* Zr3Rh5 in No. 63, r2SCAN-relaxed structure, b < c < a: PBEsol + Boltzmann transport with a constant mean free path (remark: the same calculation in r2SCAN missed its lab check; a component's sign depends on the scattering that is assumed) 295 K ordinary Hall coeff. (low field, B along a, − for electrons, + for holes) 0.401 ×10⁻¹⁰ m³/C, ordinary low-field Hall coefficient RH for B ∥ b at 295 K (negative for electrons) 0.881 ×10⁻¹⁰ m³/C, low-field ordinary RH (295 K, H ∥ c) 0.104 ×10⁻¹⁰ m³/C, orientation-averaged normal Hall coefficient at 295 K (low field, negative for n-type conduction) 0.462 ×10⁻¹⁰ m³/C
* rock-salt TaC in No. 225, r2SCAN-relaxed structure: PBEsol + Boltzmann transport with a constant relaxation time (remark: the same calculation in r2SCAN missed its lab check on Hall coefficients for a constant mean free path) 295 K ordinary Hall coeff. (low field, − for electrons, + for holes) -1.01 ×10⁻¹⁰ m³/C
* CoSn-type RhPb, r2SCAN-relaxed structure: PBEsol + Boltzmann transport with a constant relaxation time (remark: the same calculation in r2SCAN missed its lab check on Hall coefficients for a constant mean free path; so anisotropic that a polycrystal's value can lie far from the mean) 295 K ordinary Hall coeff. (low field, B along a, − for electrons, + for holes) 2.56 ×10⁻¹⁰ m³/C, low-field ordinary RH (295 K, H ∥ c) -12.3 ×10⁻¹⁰ m³/C, orientation-averaged normal Hall coefficient at 295 K (low field, negative for n-type conduction) -2.40 ×10⁻¹⁰ m³/C
* Y6Pt13Ga4 in No. 229, r2SCAN-relaxed structure: r2SCAN with spin–orbit coupling + Boltzmann transport with a constant relaxation time (remark: the same calculation in r2SCAN missed its lab check on Hall coefficients for a constant mean free path; the mean Hall coefficient's sign depends on the scattering that is assumed) 295 K ordinary Hall coeff. (low field, − for electrons, + for holes) -9.55 ×10⁻¹⁰ m³/C